| Compound | Symmetry | System | Method | Remark | Theoretical bandgap [eV] | measured |
|---|---|---|---|---|---|---|
| Cd2MgS3 | P6_3mc, No. 186 | - | GW (G₀W₀@r²SCAN) | - | 2.96 | - |
| Sc2Mn3RuSi4 | C222, No. 21 | - | PBEsol | doubtful: it relaxed to a cell whose proportions differ from the given one's by over 8% | 0.00 | - |
| Pb2BiNbO6 | C2/m, No. 12 | on the lattice of Ba2BiNbO6 | TPSSh | - | 2.59 | - |
| HfSnS2Se2 | P-3m1 | -0.5% biaxial strain in the (0001) plane | r²SCAN+D3(BJ) | - | 0.46 | - |
| BaTa2O6 | P-31m, No. 162 | -3% biaxial strain in the (11-20) plane | HSE06 | - | 5.86 | unstrained BaTa2O6 (orthorhombic): band gap = 4.1 eV |
| Ta2WVC4 | Cmmm, No. 65 | - | HSE06 | - | 0.00 | - |
| cristobalite-type PNO | I2_12_12_1, No. 24 | -3% biaxial strain in the (010) plane | HSEsol | - | 6.40 | - |
| ZrCu3S4 | P-43m, No. 215 | on the lattice of TiCu3S4 | r²SCAN+SOC | - | 0.00 | - |